{"compound": "a-Ga-Zn-O (cation ratio Ga:Zn = 1:5)", "system": "Ga atom (bonded to 4 O; 3.03 Å from the defect) at interstitial H (charge -1; as a hydroxyl; nearest metals Zn at 2.5 Å, Zn at 2.5 Å, Zn at 2.6 Å, Zn at 2.6 Å and Zn at 2.9 Å)", "method": "r2SCAN meta-GGA", "remark": "such values missed their lab check; a learned potential made the glass; it may ionize in a larger cell; metals trap two of the electrons, and in HSE06 such forms are almost never as stable as charge +1; includes a lasting rearrangement of the glass", "⁷¹Ga quadrupole coupling constant (C_Q) [MHz]": -16.1, "asymmetry parameter of the nuclear quadrupole interaction": 0.62}
{"compound": "Pt2Si", "space_group": "I4/mmm", "system": "free-standing 0.65 nm diameter [110] nanowire, 12 atoms per unit cell, composition Pt8Si4", "method": "PBEsol + non-self-consistent spin-orbit coupling on rescaled r²SCAN geometries", "remark": "partly reconstructed from the ideal cut", "N(E_F) [states/(eV atom)]": 0.337}